Simulation summary

[rev-vdW-DF2] ML HfSe2 atop polar ML CuInP2Se6, commensurate √3×√3 on 1×1 cells, rotated by 30°, strain applied to the polar layer, as its dipole turns from pointing away from HfSe2 to pointing at it (remark: not checked against measurements; sensitive to the choice of valence shells): ΔE/A = -0.50 meV/Å²
[HSE06-D3(BJ) on r2SCAN+rVV10 geometries] monolayer PtSe2 on a polar monolayer of CuGaP2Se6, √3×√3 on 1×1 cells, rotated by 30°, the polar layer strained to fit, as the polar layer's dipole switches from away from PtSe2 to toward it (remark: not checked against measurements; probably too large, from the D3 term): ΔE/A = -3.80 meV/Å²